| compound | symmetry | functional | bulk modulus [GPa] | lab value |
|---|---|---|---|---|
| Y3InO | Pm-3m, #221 | r2SCAN | 87 | - |
| HfNbSnC | P-3m1, #164 | SevenNet-l3i5 (machine-learned potential) | 138 | - |
| ZrRu4Si3 | P4/mmm, #123 | HSE06 | 269 | - |
| TaWGeSi3 | P4mm, #99 | PET-OMAD-S (machine-learned potential) | 188 | - |
| Cd2Hg4STe5 | P3m1, #156 | PBEsol | 43 | - |
| Heusler ScCu2In | Fm-3m, #225 | PET-OMAD-S (machine-learned potential) | 101 | - |
| Na3ZnF6 | R3, #146 | PBEsol | 45 | - |
| MgY2SiO6 | R-3, #148 | LDA | 190 | - |
| In2Ga2AlN5 | I-4m2, #119 | PBEsol | 167 | - |
| MgSnSb2 | I-42d, #122 | r2SCAN | 41 | - |
| Ag3AuSe2 | R32 | PBEsol | 54 | - |
| RbCuS | P6_3/mmc, #194 | HSE06 | 41 | - |
| Lu2AlGaN4 | C2/m, #12 | PET-MAD-S 1.6 (machine-learned potential) | 207 | - |
| NaMgCuSe2 | P2/c, #13 | MACE-MPA-0 (machine-learned potential) | 18 | - |
| HfTaIn4 | P4/mmm, #123 | PBEsol | 94 | - |
| TaTi2W3C3 | P3m1 | PET-OMat-S (machine-learned potential) | 232 | - |
| Zr2WAu | Fm-3m, #225 | PET-OMat-S (machine-learned potential) | 153 | - |
| Mg6Pd2Zn | P-3m1 | PBEsol | 65 | - |
| TiAgAl | P6_3/mmc, #194 | PET-OMat-S (machine-learned potential) | 106 | - |
| NiCuAl2 | Cm, #8 | SevenNet-0 (machine-learned potential) | 136 | - |
| BiSbSSe2 | C2/m | rVV10 | 39 | - |
| WNbRuCu | P2/m, #10 | MACE-MPA-0 (machine-learned potential) | 241 | - |
| ε-zirconium dihydride | - | PET-OMAD-S (machine-learned potential) | 128 | bulk modulus 125 GPa |
| WMo3N4 | P-3m1 | PBEsol | 390 | - |